Computed values

Within LDA, HfAu2Al (Fm-3m) (remark: doubtful) is found to have a ⟨v<sub>F</sub>⟩ of 7.974 10⁵ m/s.

CuPd (Pm-3m) (on the lattice of BePd) was studied in optB86b-vdW, where its ⟨v<sub>F</sub>⟩ equals 4.037 10⁵ m/s, its direction-averaged ω<sub>p</sub> equals 6.828 eV and its ρ<sub>0λ</sub> averaged over transport directions equals 7.455 10⁻¹⁶ Ω m².

Within PBEsol, B2 ScRu (Pm-3m) (remark: doubtful) is found to have a ⟨v<sub>F</sub>⟩ of 5.147 10⁵ m/s.

Within BLYP, TaMoCN (P3m1) (remark: doubtful) is found to have a ⟨v<sub>F</sub>⟩ of 3.182 10⁵ m/s.